We ran r²SCAN with spin–orbit coupling on GeSbTe₃ in R3̄, rhombohedral (remark: The undoped crystal's own electrons and holes change the coefficient by 10 μV/K or more up to 10¹⁸ per cm³ at 300 K, up to 10¹⁹ at 600 K and up to 10²⁰ at 900 K, and the second set's often at heavier doping and lower temperature too. Those values, of which some even have their sign reversed, hang on the gap, and on giving electrons and holes the same relaxation time. r2SCAN usually makes a gap too narrow. HSE06 gives these bands a gap of 0.34 eV) and found that its undoped Seebeck coefficient with scattering by density of states (300 K) is -363 μV/K, its undoped Seebeck coefficient with scattering by density of states (600 K) is -186 μV/K and its undoped Seebeck coefficient with scattering by density of states (900 K) is -133 μV/K. When intermetallic YbZnPb in P6₃mc, hexagonal is calculated with r²SCAN with spin–orbit coupling (remark: The undoped crystal's own electrons and holes change the coefficient by 10 μV/K or more up to 10²¹ per cm³ at 300 K, up to 10²¹ at 600 K and up to 10²¹ at 900 K, and the second set's often at heavier doping and lower temperature too. Those values, of which some even have their sign reversed, hang on the overlap, and on giving electrons and holes the same relaxation time. r2SCAN can close a real gap), the undoped Seebeck coefficient with scattering by density of states (300 K) is -88 μV/K, the undoped Seebeck coefficient with scattering by density of states (600 K) is -86 μV/K and the undoped Seebeck coefficient with scattering by density of states (900 K) is -70 μV/K. We ran r²SCAN with spin–orbit coupling on Mg₂Rh₅GeB₂ in P4/mbm, tetragonal (remark: The undoped crystal's own electrons and holes change the coefficient by 10 μV/K or more up to 10²⁰ per cm³ at 300 K, up to 10²⁰ at 600 K and up to 10²¹ at 900 K, and the second set's often at heavier doping and lower temperature too. Those values hang on the overlap, and on giving electrons and holes the same relaxation time. r2SCAN can close a real gap) and found that its undoped Seebeck coefficient with scattering by density of states (300 K) is 9 μV/K, its undoped Seebeck coefficient with scattering by density of states (600 K) is 25 μV/K and its undoped Seebeck coefficient with scattering by density of states (900 K) is 33 μV/K. When La2HfN2Se2 in I4/mmm is calculated with r²SCAN with spin–orbit coupling (remark: The undoped crystal's own electrons and holes change the coefficient by 10 μV/K or more up to 10¹⁸ per cm³ at 900 K, and the second set's often at heavier doping and lower temperature too. Those values hang on the gap, and on giving electrons and holes the same relaxation time. r2SCAN usually makes a gap too narrow. HSE06 gives these bands a gap of 1.59 eV), the undoped Seebeck coefficient with scattering by density of states (600 K) is 226 μV/K and the undoped Seebeck coefficient with scattering by density of states (900 K) is 111 μV/K. When As₂TeSe₂ in R3̄m, rhombohedral is calculated with r²SCAN with spin–orbit coupling (remark: The undoped crystal's own electrons and holes change the coefficient by 10 μV/K or more up to 10¹⁹ per cm³ at 600 K and up to 10²⁰ at 900 K, and the second set's often at heavier doping and lower temperature too. Those values, of which some even have their sign reversed, hang on the gap, and on giving electrons and holes the same relaxation time. r2SCAN usually makes a gap too narrow. HSE06 gives these bands a gap of 0.52 eV), the undoped Seebeck coefficient with scattering by density of states (300 K) is -510 μV/K, the undoped Seebeck coefficient with scattering by density of states (600 K) is -263 μV/K and the undoped Seebeck coefficient with scattering by density of states (900 K) is -178 μV/K. When NaCuTe in P4/nmm is calculated with HSE06 with spin–orbit coupling, the undoped Seebeck coefficient with scattering by density of states (900 K) is -824 μV/K. When alpha-La₂S₃ is calculated with r²SCAN with spin–orbit coupling (remark: The undoped crystal's own electrons and holes change the coefficient by 10 μV/K or more up to 10¹⁸ per cm³ at 900 K, and the second set's often at heavier doping and lower temperature too. Those values hang on the gap, and on giving electrons and holes the same relaxation time. r2SCAN usually makes a gap too narrow. HSE06 gives these bands a gap of 1.68 eV), the undoped Seebeck coefficient with scattering by density of states (900 K) is -722 μV/K. When the copper cadmium aluminum sulfide CuCdAlS₃ in Cm, monoclinic is calculated with r²SCAN with spin–orbit coupling (remark: The undoped crystal's own electrons and holes change the coefficient by 10 μV/K or more up to 10¹⁸ per cm³ at 900 K, and the second set's often at heavier doping and lower temperature too. Those values hang on the gap, and on giving electrons and holes the same relaxation time. r2SCAN usually makes a gap too narrow. HSE06 gives these bands a gap of 1.93 eV), the undoped Seebeck coefficient with scattering by density of states (600 K) is -875 μV/K and the undoped Seebeck coefficient with scattering by density of states (900 K) is -580 μV/K. When the sodium tungsten oxide Na₂W₄O₁₃ in C2/m, monoclinic is calculated with r²SCAN with spin–orbit coupling, the undoped Seebeck coefficient with scattering by density of states (900 K) is -899 μV/K. When Sr₃Ca₃As₄P₂ in P6̄2m, hexagonal is calculated with HSE06 with spin–orbit coupling, the undoped Seebeck coefficient with scattering by density of states (300 K) is -454 μV/K, the undoped Seebeck coefficient with scattering by density of states (600 K) is -255 μV/K and the undoped Seebeck coefficient with scattering by density of states (900 K) is -192 μV/K. When brownmillerite Ba₂In₂O₅ is calculated with r²SCAN with spin–orbit coupling, the undoped Seebeck coefficient with scattering by density of states (900 K) is -746 μV/K. When SrAs in P-62m is calculated with r²SCAN with spin–orbit coupling (remark: The undoped crystal's own electrons and holes change the coefficient by 10 μV/K or more up to 10¹⁸ per cm³ at 300 K, up to 10¹⁹ at 600 K and up to 10²⁰ at 900 K, and the second set's often at heavier doping and lower temperature too. Those values, of which some even have their sign reversed, hang on the gap, and on giving electrons and holes the same relaxation time. r2SCAN usually makes a gap too narrow. HSE06 gives these bands a gap of 0.55 eV), the undoped Seebeck coefficient with scattering by density of states (300 K) is -322 μV/K, the undoped Seebeck coefficient with scattering by density of states (600 K) is -197 μV/K and the undoped Seebeck coefficient with scattering by density of states (900 K) is -158 μV/K. When ZnIn₂GeN₄ in I4̄2m, tetragonal is calculated with r²SCAN with spin–orbit coupling (remark: The undoped crystal's own electrons and holes change the coefficient by 10 μV/K or more up to 10¹⁹ per cm³ at 900 K, and the second set's often at heavier doping and lower temperature too. Those values hang on the gap, and on giving electrons and holes the same relaxation time. r2SCAN usually makes a gap too narrow. HSE06 gives these bands a gap of 1.54 eV), the undoped Seebeck coefficient with scattering by density of states (600 K) is -581 μV/K and the undoped Seebeck coefficient with scattering by density of states (900 K) is -356 μV/K. When the cesium tin arsenide Cs₂SnAs₂ in Ibam, orthorhombic is calculated with r²SCAN with spin–orbit coupling (remark: The undoped crystal's own electrons and holes change the coefficient by 10 μV/K or more up to 10¹⁸ per cm³ at 900 K, and the second set's often at heavier doping and lower temperature too. Those values hang on the gap, and on giving electrons and holes the same relaxation time. r2SCAN usually makes a gap too narrow. HSE06 gives these bands a gap of 1.68 eV), the undoped Seebeck coefficient with scattering by density of states (900 K) is 204 μV/K. We ran HSE06 with spin–orbit coupling on cubic antiperovskite Ca₃BiN and found that its undoped Seebeck coefficient with scattering by density of states (300 K) is 741 μV/K, its undoped Seebeck coefficient with scattering by density of states (600 K) is 404 μV/K and its undoped Seebeck coefficient with scattering by density of states (900 K) is 277 μV/K. When Bi₂O₂S in P3̄m1, trigonal is calculated with HSE06 with spin–orbit coupling, the undoped Seebeck coefficient with scattering by density of states (900 K) is -821 μV/K.